First-principles data

Sn8Ba2Sb [P-1, triclinic] was studied in r2SCAN, where its states at Fermi level with spin-orbit coupling equals 0.42 per eV per atom.